{"compound": "Sc5MgCu6", "space_group": "Immm", "method": "r²SCAN", "formation enthalpy [eV per atom]": -0.24}
{"compound": "KNaHg2Br6", "space_group": "#148", "method": "r2SCAN+rVV10", "formation enthalpy [eV per atom]": -1.03}
{"compound": "Ce2CS", "space_group": "#166", "method": "r²SCAN", "formation enthalpy [eV per atom]": -1.35}
{"compound": "Rb3Mn2PdCl9", "space_group": "P-3m1", "method": "r2SCAN+U+rVV10", "formation enthalpy [eV per atom]": -1.72}
{"compound": "K2TlBSe3", "space_group": "#11", "method": "r2SCAN+rVV10", "formation enthalpy [eV per atom]": -0.84}
{"compound": "MgPd2Al5", "space_group": "#71", "method": "r²SCAN", "formation enthalpy [eV per atom]": -0.46}
{"compound": "Ca2TeBr2", "space_group": "#164", "method": "r2SCAN+rVV10", "formation enthalpy [eV per atom]": -2.14}
{"compound": "Cs4NaNp3O12", "space_group": "Immm", "method": "r²SCAN", "formation enthalpy [eV per atom]": -2.67}
{"compound": "Nd6Pd13Zn4", "space_group": "#229", "method": "r²SCAN", "formation enthalpy [eV per atom]": -0.83}
{"compound": "YAu2Al", "space_group": "#166", "method": "r²SCAN", "formation enthalpy [eV per atom]": -0.77}
{"compound": "Ba4HfP4", "space_group": "#218", "method": "r2SCAN+rVV10", "formation enthalpy [eV per atom]": -1.33}
{"compound": "CsMo2O2(PO4)(P2O7)", "space_group": "#4", "method": "r2SCAN+U", "formation enthalpy [eV per atom]": -2.35}
{"compound": "TiTa4Nb3", "space_group": "Pmmm", "method": "r²SCAN", "formation enthalpy [eV per atom]": 0.03}
{"compound": "Sc2Sn3Bi", "space_group": "#141", "method": "r²SCAN", "formation enthalpy [eV per atom]": -0.44}
{"compound": "HoCuSb2", "space_group": "#129", "method": "r²SCAN", "formation enthalpy [eV per atom]": -0.68}
{"compound": "Ag7V18O48", "space_group": "P1", "method": "r2SCAN+U", "formation enthalpy [eV per atom]": -2.05}